* amorphous phase of In-Ga-Zn-O with 4:2:3 cation stoichiometry, Zn atom (bonded to 4 O; 3.64 Å from the defect) at an O vacancy (charge 0; the missing O was bonded to 1 In, 1 Ga and 1 Zn; nearest metals Ga at 1.7 Å, Zn at 1.9 Å, In at 2.4 Å, Zn at 3.0 Å and Zn at 3.5 Å): DFT-r2SCAN (remark: such values missed their lab check; a learned potential made the glass) ⁶⁷Zn C_Q 26.6 MHz, asymmetry parameter η of the electric field gradient tensor 0.20
* Ga-Zn-O in the amorphous phase (Ga:Zn at. ratio 2:1), Zn atom (bonded to 4 O at 1.92 to 2.05 Å), sample 8, generated by quenching, no defect introduced: LAK on r²SCAN geometries (remark: such values missed their lab check; a learned potential made the glass) ⁶⁷Zn C_Q 24.6 MHz
* Ga-Zn-O in the amorphous phase (Ga:Zn at. ratio 1:5), Zn atom (bonded to 5 O at 2.00 to 2.21 Å), sample 3, generated by quenching, no defect introduced: LAK on r²SCAN geometries (remark: such values missed their lab check; a learned potential made the glass) ⁶⁷Zn C_Q 16.4 MHz
* In-Zn-O in the amorphous phase (In:Zn at. ratio 1:1), Zn atom (bonded to 5 O; 2.32 Å from the defect) at interstitial H (charge -1; as a hydroxyl; nearest metals In at 2.2 Å, Zn at 2.3 Å, Zn at 2.3 Å, Zn at 2.5 Å and Zn at 2.8 Å): HSE06 on r²SCAN geometries (remark: such values missed their lab check; a learned potential made the glass; it may ionize in a larger cell; metals trap two of the electrons, and in HSE06 such forms are almost never as stable as charge +1) ⁶⁷Zn C_Q 16.9 MHz
* Ga-Zn-O in the amorphous phase (Ga:Zn at. ratio 1:2), Zn atom (bonded to 4 O; 2.55 Å from the defect) at interstitial H (charge +1; as a hydroxyl; nearest metals Zn at 2.3 Å, Zn at 2.4 Å, Ga at 2.5 Å, Zn at 2.5 Å and Zn at 2.5 Å): DFT-r2SCAN (remark: such values missed their lab check; a learned potential made the glass; the sign means little, as η is near 1) ⁶⁷Zn C_Q 15.5 MHz, asymmetry parameter η of the electric field gradient tensor 0.93
* amorphous phase of In-Ga-Zn-O with 3:1:1 cation stoichiometry, Zn atom (bonded to 3 O; 3.54 Å from the defect) at an O vacancy (charge 0; the missing O was bonded to 2 In and 2 Zn; nearest metals Zn at 1.5 Å, In at 1.9 Å, In at 2.3 Å, Zn at 2.3 Å and Zn at 3.5 Å): DFT-r2SCAN (remark: such values missed their lab check; a learned potential made the glass; it may ionize in a larger cell) ⁶⁷Zn C_Q 48.4 MHz, asymmetry parameter η of the electric field gradient tensor 0.38
* amorphous In-Ga-Zn oxide (In:Ga:Zn = 4:1:1), Zn atom (bonded to 5 O at 1.97 to 2.16 Å), defect-free, quenched sample 5: r²SCAN with semicore states (remark: such values missed their lab check; a learned potential made the glass; the sign means little, as η is near 1) ⁶⁷Zn C_Q -19.2 MHz
* In-Zn-O in the amorphous phase (In:Zn at. ratio 1:5), Zn atom (with a share of the trapped electrons; neighbours O at 1.95, 1.95 and 2.07 Å; nearest metal In at 2.68 Å; 1.95 Å from the defect) at an O vacancy (charge 0; the missing O was bonded to 2 In and 2 Zn; nearest metals In at 1.2 Å, Zn at 2.0 Å, In at 2.5 Å, Zn at 2.7 Å and Zn at 3.6 Å): DFT-r2SCAN (remark: such values missed their lab check; a learned potential made the glass) ⁶⁷Zn C_Q 18.9 MHz, asymmetry parameter η of the electric field gradient tensor 0.75